Computed values

## single N atom inserted into amorphous Ru72B28, mean across supercells, quantum tunneling not included
PBEsol + harmonic transition-state theory on rescaled r²SCAN geometries and vibrations results
remark: not checked against measurements; a most stable site has a host atom moved to another place, and a lower one may have been missed; an unconverged hop may be higher; for H in metallic glasses such barriers are mostly above the measured ones; a learned potential made the glass; may be off by several orders of magnitude
log10 of the diffusion coefficient in m²/s at 25 °C: -34.0
log10 of the diffusion coefficient in m²/s at 100 °C: -28.5
log10 of the diffusion coefficient in m²/s at 400 °C: -18.8

## VSi2 in P6222, nitrogen interstitial migration, highest-D direction, (001) in-plane
RPBE + harmonic transition-state theory on rescaled r²SCAN geometries and vibrations results
remark: not checked against measurements
log10 of the diffusion coefficient in m²/s at 100 °C: -14.6
log10 of the diffusion coefficient in m²/s at 400 °C: -11.1
log10 of the diffusion coefficient in m²/s at 800 °C: -9.4
diffusion Ea (local Arrhenius slope, 400 °C): 0.59 eV
common logarithm of the diffusion frequency factor D₀ in m²/s at 400 °C: -6.7

## Ti5Si3 in P63/mcm, bromine interstitial migration, slowest axis, ∥ (001) plane
r²SCAN + harmonic transition-state theory results
remark: not checked against measurements; one saddle of the network is mostly a move of host atoms, with an assumed prefactor
log10 of the diffusion coefficient in m²/s at 100 °C: -95.8
log10 of the diffusion coefficient in m²/s at 400 °C: -55.3
log10 of the diffusion coefficient in m²/s at 800 °C: -36.6
diffusion Ea (local Arrhenius slope, 400 °C): 6.72 eV
common logarithm of the diffusion frequency factor D₀ in m²/s at 400 °C: -5.1

## Ni2Si in Pnma, chlorine interstitial migration, along [001], the slowest diffusion direction
r²SCAN + harmonic transition-state theory results
remark: not checked against measurements; the small cell strains the interstitial, raising its energy; the small cell strains the saddle, raising its energy; an unconverged hop may be higher; most of the impurity would be trapped at vacancies, so a measured diffusivity would be lower
log10 of the diffusion coefficient in m²/s at 100 °C: -17.7
log10 of the diffusion coefficient in m²/s at 400 °C: -12.8
log10 of the diffusion coefficient in m²/s at 800 °C: -10.6
diffusion Ea (local Arrhenius slope, 400 °C): 0.81 eV
common logarithm of the diffusion frequency factor D₀ in m²/s at 400 °C: -6.8

## RuSi in Pm-3m, helium interstitial migration
PBEsol + harmonic transition-state theory on rescaled r²SCAN geometries and vibrations results
remark: not checked against measurements; the barrier differs much at the rougher settings that chose the path; most of the impurity would be trapped at vacancies, so a measured diffusivity would be lower
log10 of the diffusion coefficient in m²/s at 100 °C: -12.7
log10 of the diffusion coefficient in m²/s at 400 °C: -9.9
log10 of the diffusion coefficient in m²/s at 800 °C: -8.6
diffusion Ea (local Arrhenius slope, 400 °C): 0.47 eV
common logarithm of the diffusion frequency factor D₀ in m²/s at 400 °C: -6.4

## TaN in P-62m, fluorine interstitial migration, F onto N site with N pushed out, along the fastest direction, D nearly isotropic
r²SCAN+rVV10 + harmonic transition-state theory on rescaled r²SCAN geometries and vibrations results
remark: not checked against measurements; a lower path may have been missed
log10 of the diffusion coefficient in m²/s at 100 °C: -67.6
log10 of the diffusion coefficient in m²/s at 400 °C: -40.0
log10 of the diffusion coefficient in m²/s at 800 °C: -27.2
diffusion Ea (local Arrhenius slope, 400 °C): 4.59 eV
common logarithm of the diffusion frequency factor D₀ in m²/s at 400 °C: -5.6

## Ti2N in P42/mnm, helium interstitial migration, along the [001] axis of maximum diffusivity
RPBE + harmonic transition-state theory on rescaled r²SCAN geometries and vibrations results
remark: not checked against measurements; in at least one functional the barrier is too small to resolve; rough, as the barrier is comparable to kT
log10 of the diffusion coefficient in m²/s at 100 °C: -7.4
log10 of the diffusion coefficient in m²/s at 400 °C: -7.3
log10 of the diffusion coefficient in m²/s at 800 °C: -7.3
diffusion Ea (local Arrhenius slope, 400 °C): 0.02 eV
common logarithm of the diffusion frequency factor D₀ in m²/s at 400 °C: -7.2

## Al3Ni2 in P-3m1, fluorine interstitial migration, along [001], the slowest diffusion direction
r²SCAN + harmonic transition-state theory results
remark: not checked against measurements; the barrier within one plane is at rougher settings; one saddle of the network is mostly a move of host atoms, with an assumed prefactor; one hop wasn't confirmed by a DFT saddle, so a barrier may be higher; reaching this path from the most stable site may cost more
log10 of the diffusion coefficient in m²/s at 100 °C: -52.8
log10 of the diffusion coefficient in m²/s at 400 °C: -31.7
log10 of the diffusion coefficient in m²/s at 800 °C: -22.0
diffusion Ea (local Arrhenius slope, 400 °C): 3.49 eV
common logarithm of the diffusion frequency factor D₀ in m²/s at 400 °C: -5.6

## TiSi2 in Fddd, I migration by the interstitial mechanism, at rest I takes a site of Si and pushes that atom out, with a the shortest axis and c the longest, in the slowest direction, along [010]
RPBE + harmonic transition-state theory on rescaled r²SCAN geometries and vibrations results
remark: not checked against measurements; the small cell strains the interstitial, raising its energy; the small cell strains the saddle, raising its energy; one saddle of the network is mostly a move of host atoms, with an assumed prefactor; one hop wasn't confirmed by a DFT saddle, so a barrier may be higher; most of the impurity would be trapped at vacancies, so a measured diffusivity would be lower
log10 of the diffusion coefficient in m²/s at 100 °C: -46.6
log10 of the diffusion coefficient in m²/s at 400 °C: -29.1
log10 of the diffusion coefficient in m²/s at 800 °C: -21.0
diffusion Ea (local Arrhenius slope, 400 °C): 2.91 eV
common logarithm of the diffusion frequency factor D₀ in m²/s at 400 °C: -7.3

## AlV2C in P63/mmc, chlorine interstitial migration, along [001], the slowest diffusion direction
r²SCAN+rVV10 + harmonic transition-state theory on rescaled r²SCAN geometries and vibrations results
remark: not checked against measurements; one saddle of the network is mostly a move of host atoms, with an assumed prefactor; most of the impurity would be trapped at vacancies, so a measured diffusivity would be lower
log10 of the diffusion coefficient in m²/s at 100 °C: -70.5
log10 of the diffusion coefficient in m²/s at 400 °C: -41.5
log10 of the diffusion coefficient in m²/s at 800 °C: -28.1
diffusion Ea (local Arrhenius slope, 400 °C): 4.81 eV
common logarithm of the diffusion frequency factor D₀ in m²/s at 400 °C: -5.4

## NbN in P-6m2, carbon interstitial migration, resting configuration: C substituting for N, displaced N atom pushed off its site, minimum-diffusivity direction [001]
PBEsol + harmonic transition-state theory on rescaled r²SCAN geometries and vibrations results
remark: not checked against measurements; most of the impurity would be trapped at vacancies, so a measured diffusivity would be lower
log10 of the diffusion coefficient in m²/s at 100 °C: -47.4
log10 of the diffusion coefficient in m²/s at 400 °C: -29.4
log10 of the diffusion coefficient in m²/s at 800 °C: -21.0
diffusion Ea (local Arrhenius slope, 400 °C): 2.99 eV
common logarithm of the diffusion frequency factor D₀ in m²/s at 400 °C: -7.0